{"formula": "SrHf4N6", "sg": "Cmcm", "xc": "hybrid DFT (HSE06)", "theoretical least direct gap [eV]": 1.35, "theoretical band gap with spin-orbit coupling [eV]": 1.34}
{"formula": "triclinic Fe5P4O16", "sg": "P-1, triclinic", "xc": "hybrid DFT (HSE06)", "volume [Å³/atom]": 12.5}